NaBrF2 (P63/mmc), uniaxial strain ε = -0.5% along [0001]
functional: PET-MAD-S 1.6 (machine-learned potential)
cell volume per atom: 18.1 A^3/atom

CdCuAgGeSe4 (I-4)
functional: PBE0-1/3
cell volume per atom: 24.7 A^3/atom

GaAgP2Se5S (P1)
functional: DFT-LDA
cell volume per atom: 22.1 A^3/atom

InCuBa (P-6m2)
functional: r2SCAN meta-GGA
cell volume per atom: 30.0 A^3/atom